{"compound": "HexSH adsorbed on amorphous Al2O3 with 7.2 OH per nm²", "system": "coverage 0.45 per nm², intact", "method": "r2SCAN+rVV10", "remark": "one small patch, and a learned potential made the glass; the surface is metastable, as it has a lower form", "shortest bond from adsorbate S to surface Al [Å]": 2.57}
{"compound": "EtSH adsorbed on bare AlN(10-10)", "system": "coverage 1.08 per nm², intact", "method": "r2SCAN+rVV10", "remark": "at best metastable, as a reacted form is lower in r2SCAN+rVV10", "shortest bond from adsorbate S to surface Al [Å]": 2.43, "maximum adsorption-induced S–C bond length change [Å]": 0.016}
{"compound": "ethanethiol inhibitor adsorbed on uncovered Al(111)", "system": "0.91 intact molecules per nm²", "method": "r2SCAN+rVV10", "shortest bond from adsorbate S to surface Al [Å]": 2.61, "maximum adsorption-induced S–C bond length change [Å]": 0.014}